Calculated properties

r2SCAN gives Hf₃V in Cmcm, #63 a crystallographic density Dx of 11.80 g/cm3, a ΔE vs. competing phases of 100 meV atom⁻¹, an atomisation energy per atom of 5.84 eV per atom and a total DOS at the Fermi energy of 0.54 per eV per atom. In experiments on GaSb (F-43m), the density is 5.65 g/cm³ (zinc blende) and the cohesive energy is 134 kcal/mol. r2SCAN+rVV10 predicts that zinc-blende gallium(III) antimonide in F4̄3m, #216 has a crystallographic density Dx of 5.59 g/cm3 and an atomisation energy per atom of 3.12 eV per atom. r2SCAN gives HfNbV3Mo in R3m a crystallographic density Dx of 8.98 g/cm3, an atomisation energy per atom of 5.49 eV per atom and a total DOS at the Fermi energy of 1.506 per eV per atom. r2SCAN predicts that Os₄Ru₄Sn₃Ta₄Ti₃W₁₂ in Cmmm, #65 has a crystallographic density Dx of 16.05 g/cm3, a ΔE vs. competing phases of 19 meV atom⁻¹, an atomisation energy per atom of 7.27 eV per atom and a total DOS at the Fermi energy of 0.26 per eV per atom. r2SCAN gives ordered Ba₀.₅Ca₀.₅Hg₂ in P6/mmm, #191 a crystallographic density Dx of 9.40 g/cm3, a ΔE vs. competing phases of -6 meV atom⁻¹, an atomisation energy per atom of 1.56 eV per atom and a total DOS at the Fermi energy of 0.71 per eV per atom. r2SCAN+rVV10 predicts that ordered KAl₂Ge₀.₅Si₀.₅As in P3m1, #156 has a crystallographic density Dx of 3.03 g/cm3, a ΔE vs. competing phases of 6 meV atom⁻¹ and an atomisation energy per atom of 3.58 eV per atom. r2SCAN predicts that B₄Ir₃Sc in P6₃/m, #176 has a crystallographic density Dx of 12.84 g/cm3, a ΔE vs. competing phases of -44 meV atom⁻¹, an atomisation energy per atom of 6.90 eV per atom and a total DOS at the Fermi energy of 0.11 per eV per atom. LDA gives AgGaI₄ in I4̄, #82 a crystallographic density Dx of 5.38 g/cm3 and a ΔE vs. competing phases of -35 meV atom⁻¹. r2SCAN gives BaGaGeSi4 in Pnma a crystallographic density Dx of 4.40 g/cm3, an atomisation energy per atom of 4.13 eV per atom and a total DOS at the Fermi energy of 0.142 per eV per atom. r2SCAN predicts that AlBeCaSbSi in P3m1, #156 has a crystallographic density Dx of 3.46 g/cm3, a ΔE vs. competing phases of 120 meV atom⁻¹, an atomisation energy per atom of 3.69 eV per atom and a total DOS at the Fermi energy of 0.03 per eV per atom. r2SCAN gives AlO₄Rb₅ in Pnma, #62 a crystallographic density Dx of 3.91 g/cm3, a ΔE vs. competing phases of 6 meV atom⁻¹ and an atomisation energy per atom of 3.66 eV per atom. r2SCAN predicts that ClFNi₂O₃Se in P2₁2₁2₁, #19 has a crystallographic density Dx of 4.67 g/cm3, a ΔE vs. competing phases of 54 meV atom⁻¹ and an atomisation energy per atom of 4.02 eV per atom.